DFT results

We ran r2SCAN meta-GGA on tetragonal Zr₃MoAu₂ in P4/mmm, tetragonal (on the lattice of Zr3MoRh2) and found that its resistivity times mean free path, ρλ (along c) is 11.71 10⁻¹⁶ Ω m².